Calculated properties

crystal	system	method	remark	bond dissociation energy at 0 K [eV]
gas-phase dissociation HfMeCl3 → HfCl3 + CH3	-	B2GP-PLYP-D3(BJ)//ωB97X-D3(BJ)	not checked against measurements	3.36
the gas-phase dissociation CH2=CF → CH2C + F	parent molecule: 1-fluorovinyl radical	CCSD(T)//ωB97X-D3(BJ)	not checked against measurements	3.83
gas-phase dissociation WO(OMe)2 → W(OMe)2 + O	-	PBE0-D3(BJ)//ωB97X-D3(BJ)	not checked against measurements; a ground state's spin is unsure	7.33
H atom loss from gaseous CHClBrI to form CClBrI	-	PBE0-D3(BJ)//ωB97X-D3(BJ)	not checked against measurements	3.73
gas-phase dissociation CH2OMe → CH3OCH + H	parent molecule: methoxymethyl radical	B2GP-PLYP-D3(BJ)//ωB97X-D3(BJ)	not checked against measurements	3.46
Br atom loss from gaseous VBr2 to form VBr	-	B2GP-PLYP-D3(BJ)//ωB97X-D3(BJ)	not checked against measurements	4.15
gas-phase dissociation nBuOH → CH2CH2OH + C2H5	parent molecule: 1-butanol	CCSD(T)//ωB97X-D3(BJ)	not checked against measurements	3.75
gas-phase dissociation Si(OMe)3(OAc) → Si(OMe)3 + OAc	-	r²SCAN-D4//ωB97X-D3(BJ)	not checked against measurements	4.91
bond scission in a free Mo(CO)(NO) molecule to form Mo(NO) and CO	-	PBE0-D3(BJ)//ωB97X-D3(BJ)	not checked against measurements; a ground state's spin is unsure	1.26
splitting of PdS(g) into atomic palladium and atomic sulfur	-	r²SCAN-D4//ωB97X-D3(BJ)	not checked against measurements	3.33
I atom loss from gaseous SnI3 to form SnI2	-	B2GP-PLYP-D3(BJ)//ωB97X-D3(BJ)	not checked against measurements	1.03
the gas-phase dissociation Si(NEt2)(OMe)3 → Si(NEt2)(OMe)2 + OCH3	-	PBE0-D3(BJ)//ωB97X-D3(BJ)	not checked against measurements	4.95
the gas-phase dissociation ZrCpF → ZrCp + F	-	r²SCAN-D4//ωB97X-D3(BJ)	not checked against measurements; a ground state's spin is unsure	6.86
H atom loss from gaseous MoH5 to form MoH4	-	PBE0-D3(BJ)//ωB97X-D3(BJ)	not checked against measurements	2.03
the gas-phase dissociation CHBr2 → CHBr + Br	-	r²SCAN-D4//ωB97X-D3(BJ)	not checked against measurements; a ground state's spin is unsure	3.16
H atom loss from gaseous HNSi to form SiN	parent molecule: iminosilylene	CCSD(T)//ωB97X-D3(BJ)	not checked against measurements	5.50
the gas-phase dissociation PMe3 → PMe2 + CH3	-	CCSD(T)//ωB97X-D3(BJ)	not checked against measurements	3.11
Cl atom loss from gaseous TiCl3(OAc) to form TiCl2(OAc)	-	r²SCAN-D4//ωB97X-D3(BJ)	not checked against measurements	3.65
gas-phase dissociation SnH(vinyl) → SnH + C2H3	-	r²SCAN-D4//ωB97X-D3(BJ)	not checked against measurements	2.52
gas-phase dissociation Rh(NMe2)3 → Rh(NMe2)2 + NMe2	-	PBE0-D3(BJ)//ωB97X-D3(BJ)	not checked against measurements	2.39
gas-phase dissociation TaCl4(NHtBu) → TaCl3(NHtBu) + Cl	-	B2GP-PLYP-D3(BJ)//ωB97X-D3(BJ)	not checked against measurements	3.83
Cl atom loss from gaseous CoCl2(PH3) to form CoCl(PH3)	-	CCSD(T)//ωB97X-D3(BJ)	not checked against measurements	3.44
gas-phase dissociation Ga(OMe) → Ga + OCH3	-	r²SCAN-D4//ωB97X-D3(BJ)	not checked against measurements	3.95
gas-phase dissociation SiBr(OMe) → SiBr + OCH3	-	r²SCAN-D4//ωB97X-D3(BJ)	not checked against measurements	4.50